* hydroxylated wurtzite ZnO(0001) (5.6 bridging OH/nm²), surface Zn atom (bonded to 5 O; 1.2 Å below the adsorbate-free surface's top heavy atom; one of 2 alike) beside reacted H2S (split into SH (on Zn) and H (on O)), at a coverage of 0.92/nm²: r²SCAN ΔSCF on r²SCAN+rVV10 geometries (remark: its lab check passed, but had no case like this; the slab has an unscreened polarization field; the slab's own field lowers the top's lines by roughly 0.2 eV against the substrate's; its calibration, in a metal, may not carry over; other products may be lower) Zn 2p3/2 binding energy (referenced to the vacuum level of the adsorbate-free surface, calibrated to one measured line) 1024.29 eV
* bare amorphous InGaZnO4, surface Zn atom (bonded to 4 O; 1.6 Å below the adsorbate-free surface's top heavy atom) beside the adsorbed product of the step Ta(NMe2)5 → Ta(NMe2)4* + NMe2*, coverage 0.86 per nm²: r²SCAN ΔSCF on r²SCAN+rVV10 geometries (remark: its lab check passed, but had no case like this; one small patch, and a learned potential made the glass; its calibration, in a metal, may not carry over; the product may have lower forms) Zn 2p3/2 binding energy (referenced to the vacuum level of the adsorbate-free surface, calibrated to one measured line) 1027.06 eV
* hydroxylated α-Al$_2$O$_3$(0001) surface with 15.3 bridging OH groups per nm², Zn atom (bonded to 2 C, and to O of the surface) of intact adsorbed ZnMe2, at a coverage of 0.73/nm²: r²SCAN ΔSCF on r²SCAN+rVV10 geometries (remark: its lab check passed, but had no case like this; its calibration, in a metal, may not carry over) Zn 2p3/2 binding energy (referenced to the vacuum level of the adsorbate-free surface, calibrated to one measured line) 1026.23 eV